Calculated properties

r2SCAN with HSE06 band edges run on rutile MgF2 [#136], Zn incorporated on the Mg sublattice (remark: further charges may be stable) finished: number of singly occupied orbitals in the +1 charge state = 1, number of singly occupied orbitals in the 0 charge state = 0.00, number of singly occupied orbitals in the -2 charge state = 0.00
r2SCAN+rVV10 run on MgCdTe2 [Cm], (11-3) surface, ending in MgCdTe2 over MgCdTe2, from the bulk band edges finished: ionisation energy = 5.84 eV
r2SCAN run on wurtzite GaN [#186], defect pair of O incorporated on the N sublattice and a vacancy on the N sublattice finished: binding energy E_b for (O_N–V_N) (q = +4) formed from O_N (q = +1) + V_N (q = +3) (energy cost of separating the pair) = -1.21 eV, binding energy E_b for (O_N–V_N) (q = +2) formed from O_N (q = +1) + V_N (q = +1) (energy cost of separating the pair) = -0.39 eV, binding energy E_b for (O_N–V_N) (q = +1) formed from O_N (q = +1) + V_N (q = 0) (energy cost of separating the pair) = 0.21 eV, binding energy E_b for (O_N–V_N) (q = 0) formed from O_N (q = +1) + V_N (q = -1) (energy cost of separating the pair) = 0.86 eV
HSE06 run on MgCdGe2As4 [I-4], Al on Ge's site, site 2b at 0 0 0.5 finished: (0/1-) charge transition level above the VBM = 0.02 eV, (0/1-) charge transition level below the CBM = 1.09 eV